compound	space group	theory	remark	CBM effective mass [m₀]
triclinic BaSrCu2O8	P1	r²SCAN	doubtful: two programs disagree under PBEsol	1.90